According to r²SCAN+rVV10, SnBa2Te2F2 (space group No. 115) has an avg. Bader charge (Ba) of 1.57 e, an avg. Bader charge (Sn) of 0.67 e, an avg. Bader charge (Te) of -1.04 e and an avg. Bader charge (F) of -0.87 e.
At the DFT (r2SCAN) level, Ni14Y3Ca (space group No. 160) shows a principal EFG component Vzz at the Ca site of 0.08 ×10²¹ V/m², a (Vxx − Vyy)/Vzz at the Ca site of 0.00, a magnitude of CQ(Ca) of 0.076 MHz and a highest Ca NQR frequency of 0.016 MHz.
At the r²SCAN+rVV10 level, La2SrTe3 (space group No. 71) shows a real relative permittivity (n² − k²) at 633 nm of 0.89 and an imaginary dielectric function ε2(633 nm) of 2.9.
At the r²SCAN+rVV10 level, BiAuLa (space group No. 194) shows an αs (opaque sample) of 49 %, a light transmittance τv of a 10 nm layer of 21 %, a width of the hyperbolic frequency range of 0.00 eV and a mean ε2 over 800–2500 nm (interband only, no Drude term) of 19.
At the DFT (r2SCAN) level, GaRu3Mo2 (space group No. 123) shows an ωp of 6.55 eV, an RMS Fermi velocity of 5.30 ×10⁵ m/s, a ρλ of 6.56 ×10⁻¹⁶ Ω m², an ωp,min of 4.62 eV, a largest principal value of ωp of 7.32 eV and a ρλ product along the best axis of 5.22 ×10⁻¹⁶ Ω m².
According to DFT (r2SCAN), Sn6CuSr (space group No. 123) has a Fermi-level density of states of 0.45 per eV per atom.
According to r²SCAN+rVV10, CeSr2S4 (space group No. 55) has an enthalpy of formation of -2.29 eV/atom.
According to r²SCAN+rVV10, Rb2Zn2SnTe4 (space group C2/m) has a calculated VBM–CBM gap of 0.61 eV.